Calculated properties

Q: What does optB88-vdW//rev-vdW-DF2 give for cleavage of Rh(CH2CHCH)(CO)2* into Rh(CO)2* and CH2CHCH* on MnP-type RhSi(011) terminated by Si (axis convention b < a < c) (remark: this method puts whole depositions too far uphill)?
A: The reaction energy (each species adsorbed separately) is -0.40 eV.

Q: What does r2SCAN+rVV10 give for the reaction OH(surface) + 1/2 F2(g) → F(surface) + 1/2 O2(g) + 1/2 H2(g) on hydroxylated monoclinic ZrO2(-111), with 4.5 bridging OH per nm², after replacing 0.8 OH per nm² by F (1.33 nm² cell) (remark: not checked against measurements)?
A: The mean reaction energy (from zero up to this coverage) is -0.88 eV.

Task: estimate the PBEsol ΔSCF on r2SCAN+rVV10 geometries result for a surface Al atom (bonded to 6 Ni and 2 Al, and to O of the adsorbate; 0.2 Å above the adsorbate-free surface's top heavy atom) beside intact adsorbed MeOH on pristine NiAl(110) (adsorbed at a surface density of 1.08 × 10¹⁴ per cm²) (remark: its lab check passed, but had no case like this; its calibration, in a metal, may not carry over).
Answer: core-level Al 2p3/2 binding energy (from the Fermi level, calibrated to one measured line) 72.86 eV

Task: estimate the r2SCAN+rVV10 on rescaled r2SCAN geometries result for P hopping between interstitial positions in TiAl [P4/mmm] (remark: not checked against measurements; run without spin, though r2SCAN would give the crystal moments).
Answer: migration barrier for diffusion in three dimensions (without zero-point energy) 1.73 eV and migration barrier for diffusion in three dimensions (with zero-point energy from r2SCAN) 1.69 eV

Task: estimate the r2SCAN+rVV10//rev-vdW-DF2 result for CH2C* + O* -> CHC* + OH* on Ru (0001) (remark: not checked against measurements).
Answer: reaction energy (each species adsorbed separately) 0.63 eV

Task: estimate the r2SCAN result for F migration by the vacancy mechanism in rock-salt TiN [Fm-3m] (path: the lowest for long-range travel, on N's site, paired with a vacancy of N) (remark: not checked against measurements).
Answer: migration barrier 2.73 eV

Q: What does r2SCAN ΔSCF on r2SCAN+rVV10 geometries give for a surface Al atom (bonded to 6 Ru and 4 Al, and to Mg of the adsorbate; 0.1 Å below the adsorbate-free surface's top heavy atom) beside reacted MgCp2 (split into C5H5Mg (on Al and Ru) and C5H5 (on Ru)) on pristine RuAl(110) (adsorbed at a surface density of 1.00 × 10¹⁴ per cm²) (remark: its lab check passed, but had no case like this; other products may be lower)?
A: The core-level Al 2p3/2 binding-energy shift (relative to the substrate's own line) is 0.05 eV, the initial-state part of the Al 2p3/2 shift (relative to the substrate's own line) is 0.24 eV and the final-state (screening) part of the Al 2p3/2 shift (relative to the substrate's own line) is -0.19 eV.

Q: What does scalar-relativistic PBE0 give for an isolated pair of neutral He and O atoms (lowest electronic state found, relative to the separate atoms) (remark: not checked against measurements)?
A: The interaction energy (2 Å apart) is 0.121 eV, the interaction energy (2.2 Å apart) is 0.046 eV and the interaction energy (2.4 Å apart) is 0.014 eV.

Task: estimate the scalar-relativistic r2SCAN result for a pair of neutral Mn and Ga atoms in vacuum (lowest state identified, negative values mean the gallium end is negative).
Answer: dipole moment (0.6 Å apart) -4.44 D, dipole moment (0.7 Å apart) -5.14 D, dipole moment (0.8 Å apart) -5.67 D, dipole moment (0.9 Å apart) -5.20 D, dipole moment (1 Å apart) -4.43 D and dipole moment (1.1 Å apart) -1.11 D

Task: estimate the HISS result for Cu in an interstitial position (Cu(i)) in monoclinic HfO2 [P21/c] (overall spin moment 1 μB when the defect charge is +2, 0 μB when it is +1) (remark: such values missed their lab check).
Answer: vertical emission energy if radiative (electron capture at charge +2) 2.01 eV and vertical photoionization energy (electron release from charge +1) 5.64 eV

Task: estimate the r2SCAN+rVV10 result for titanium cluster containing 6 atoms, supported on aluminum(111) (unreacted with the surface) (remark: this method missed its lab check; a larger cell may hold a lower, longer shape; rests on an intact structure that is metastable against reacting with the surface; the program warned about an electronic state).
Answer: energy of the heaped or upright form less the flat-lying form 0.32 eV

Q: What does scalar-relativistic Hartree-Fock give for an isolated pair of neutral H and B atoms (lowest electronic state found, relative to the separate atoms) (remark: not checked against measurements)?
A: The interaction energy (0.25 Å apart) is 113.8 eV, the interaction energy (0.3 Å apart) is 81.92 eV, the interaction energy (0.35 Å apart) is 59.92 eV, the interaction energy (0.4 Å apart) is 44.09 eV, the interaction energy (0.45 Å apart) is 32.42 eV and the interaction energy (0.5 Å apart) is 23.69 eV.

Task: estimate the rev-vdW-DF2 on r2SCAN+rVV10 geometries result for one Ir atom on free-standing monolayer 1T-HfS2 with two S vacancies, one in each face and as close as they can be (remark: not checked against measurements; leaving the opening costs more).
Answer: barrier to pass through the sheet from where it lands 2.12 eV

Q: What does HSE06 give for an O vacancy near the interface of a HfO2 and SiO2 bilayer on Si(001), HfO2 outermost (2.2 Å deep in a-SiO2 on the lower Si(001) face, interface 4, 2 Si neighbours) (remark: one site in one model; one charge is only metastable; this method missed its lab check; includes rebonding)?
A: The mass-weighted displacement ΔQ between the charge states (+1/0) is 11.8 amu^½ Å.

Task: estimate the r2SCAN+rVV10//rev-vdW-DF2 result for cleavage of CH2CN* into CH2* and CN* on IrSi(011) terminated by Si (axis convention b < a < c) (remark: the same calculation in rev-vdW-DF2 missed its lab check; the barrier may be far too high, as the path may not begin at the reactant's lowest pose).
Answer: activation barrier from the adsorbed reactant 1.59 eV

Task: estimate the r2SCAN on HSE06 geometries result for the Al-Co pair (Al(Si)–Co(i)) in diamond cubic Si (charge 0, spin 1, about C3v symmetry, nucleus: Si with 4 Si at 2.36 to 2.39 Å and 1 Co at 2.77 Å, 2.77 Å from the atom with the most spin, mean of 3 alike) (remark: the isotropic part lacks core polarization).
Answer: isotropic ²⁹Si hyperfine coupling a -9.78 MHz and axial ²⁹Si hyperfine coupling b (A∥ = a + 2b) -0.99 MHz

Task: estimate the r2SCAN result for fcc Ir symmetric tilt Σ5 (310)/[001] GB with Cl solute (one segregated atom for every 0.94 nm² of boundary) (remark: only its sign was checked against measurements).
Answer: Rice-Wang change in the work of separation per solute atom (negative if embrittling) (solute left where the cleavage finds it) -4.02 eV and change in the work of separation per area (solute left where the cleavage finds it) -0.69 J/m²

Q: What does ωB97M-V//ωB97X-D3(BJ) give for anion dissociation (RhF(CO)2⁻ → Rh(CO)2⁻ + F, gas phase) (remark: not checked against measurements)?
A: The dissociation energy at 0 K is 4.44 eV.

Q: What does CCSD(T)//ωB97X-D3(BJ) give for the S⁺ + Lu + 2e⁻ channel in the electron ionization of gas-phase LuS (remark: not checked against measurements; includes a large, rough spin-orbit shift; an atom's spin-orbit lowering may be too small)?
A: The thermochemical threshold energy at 0 K is 15.29 eV.

Task: estimate the ωB97M-V//ωB97X-D3(BJ) result for the fragmentation of gaseous TiCl2(NH2) into TiCl2 and NH2⁻ upon electron capture (remark: not checked against measurements).
Answer: thermochemical threshold energy at 0 K 3.12 eV

Task: estimate the r2SCAN+rVV10//rev-vdW-DF2 result for NHNH* → NHN* + H* on Cu(111) (remark: not checked against measurements).
Answer: reaction energy (each species adsorbed separately) 0.41 eV

Q: What does scalar-relativistic Hartree-Fock give for a pair of neutral Ca and Au atoms in vacuum (lowest-energy state found, with respect to the isolated atoms) (remark: not checked against measurements)?
A: The interaction energy (1.3 Å apart) is 45.82 eV, the interaction energy (1.4 Å apart) is 30.89 eV, the interaction energy (1.5 Å apart) is 20.88 eV, the interaction energy (1.6 Å apart) is 14.14 eV, the interaction energy (1.8 Å apart) is 6.336 eV and the interaction energy (2 Å apart) is 2.429 eV.

Q: What does r2SCAN+rVV10 give for wurtzite GaN co-doped with Zn (16.7% of cation sites) and Si (16.7% of cation sites) (fully relaxed, single Ga32Zn8Si8N48 SQS) (remark: not checked against measurements)?
A: The electromechanical coupling kt² is 1.4 %.

Q: What does B2GP-PLYP-D3(BJ)//ωB97X-D3(BJ) give for the gas-phase ion-pair formation e⁻ + Rh(hfac)(C2H4) → Rh(hfac)⁻ + C2H4⁺ + e⁻ (hfac: hexafluoroacetylacetonato) (remark: not checked against measurements)?
A: The thermochemical threshold energy at 0 K is 10.78 eV.